Calculated properties

Compound  Case  Functional  Remark  Result
amorphous Al2O3 with a surface fluorine density of 7.2 nm⁻²  C atom (bonded to H, 2 C and Pt; one of 3 alike) of intact adsorbed Pt(MeCp)Me3, coverage 0.90 per nm²  r2SCAN on r2SCAN+rVV10 geometries  one small patch, and a learned potential made the glass; the surface is metastable, as it has a lower form  Bader charge on C in the ground state -0.20 e; final-state Bader charge of C, including the core-hole charge -1.24 e; gain in QTAIM electron population of the adsorbate due to the core hole (exaggerates the charge transfer) 0.07; range (max − min) of C 1s shifts over like atoms in the initial-state approximation 0.21 eV
interstitial O at the Σ11 (113)[1-10] STGB in CaF2-type CoSi2  one solute atom per 0.94 nm²  DFT (r2SCAN)  not checked against measurements; it's nearly two separate defects in one place; on the faces it's nearly two separate defects; the host has moments that may be an artifact; the fracture surfaces are metastable  effect of solute on work of separation, per solute atom, Rice-Wang (positive = cohesion-enhancing, negative = embrittling), without solute rearrangement to other surface sites -1.25 eV; change in work of separation per unit area (solute left in its as-cleaved position) -0.21 J m⁻²; interstitial-solute surface segregation energy, bulk CoSi2 reference, as-cleaved solute position (negative for favorable segregation) -2.48 eV
Cu substituting for Al at the coincidence interface of RuAl(110) with N-terminated TiN(111)  one solute atom per 1.64 nm², matched at 13:21 surface cells, rotated by 11.3°, TiN strained by 1.7% and -1.2%  RPBE  the same calculation in r2SCAN missed its lab check; an idealized interface, with no sites tried inside the TiN  free-surface minus interface segregation energy per solute atom (Rice-Wang, negative = embrittling), with the solute on the RuAl fracture surface -0.09 eV
non-crystalline ZrO2  reaction Zr-O + H2S → Zr-SH + H-O of one molecule with one Zr-O bond, at one 2.18 Å bond picked as typical, with the attacked Zr bonded to 7 O, and the leaving O to 3 Zr at angles of 102° and 103° to the bond  r2SCAN on r2SCAN+rVV10 geometries  not checked against measurements; a learned potential made the glass; other bonds change too; the search is unsure in glasses with a metal  ΔE(free molecule + empty glass → pre-reaction complex) 3.97 eV
a shorted capacitor of wurtzite ZnO (0001) between Zr-ended ZrN(111) electrodes  8 cation planes thick, rock-salt ZrN strained to fit the film, single domain  HSE06 band edges on the r2SCAN+rVV10 line-up  this method missed its lab check; an interface reacted; sensitive to the k-mesh; a band edge is near the Fermi level in r2SCAN+rVV10, so carriers may spill into the film  electron barrier Φ_e at the interface with negative bound polarization charge 0.36 eV; electron injection barrier at the electrode to which the polarization points 0.32 eV; p-type Schottky barrier with polarisation pointing away from the interface 2.19 eV; hole Schottky barrier height with polarization pointing toward the interface 2.23 eV
bare GaN(10-10)  ordered monolayer of the phosphonic acid C18H39O3P (R-PO(OH)2 → RPO3H* + H*, R = octadecyl, H* on a surface anion)  r2SCAN+rVV10 on rev-vdW-DF2 geometries  not checked against measurements; a small difference, which magnifies errors; at one density or more, protons moved, so the layer isn't quite the equation's product  energy change per molecule added on taking the packing density from 2.43 to 3.04 per nm² (negative if energy is released) -7.3 eV; energy change per molecule added on taking the packing density from 3.04 to 4.06 per nm² (negative if energy is released) -3.3 eV
sixth transition state in the aqueous cleavage of the Si-N bond of Si(OSiH3)(NH2)2-NHSiH3 (a cluster model of silicon oxynitride) by two HF  3 further explicit waters, etchant at 1 mol/L, its parts already together, associative path; at this point: Si-N breaks  ωB97M-V/SMD//B3LYP-D4  -  Wiberg bond order (WBO) of the silicon–nitrogen bond to the leaving group 0.09; IAO charge on the central Si atom 1.87 e; IAO-derived partial atomic charge on the N being displaced -1.01 e
amorphous In-Ga-Zn-O (In:Ga:Zn = 5:1:6)  O atom (bonded to 2 In and 2 Zn; 2.70 Å from the defect) at interstitial H (charge -1; as H on metal; nearest metals Zn at 1.7 Å, Zn at 1.9 Å, In at 2.3 Å, Zn at 2.5 Å and Zn at 3.1 Å)  LAK on r2SCAN geometries  such values missed their lab check; a learned potential made the glass; usually not the lowest form at this charge; includes a lasting rearrangement of the glass  ¹⁷O quadrupole coupling constant (C_Q) 5.07 MHz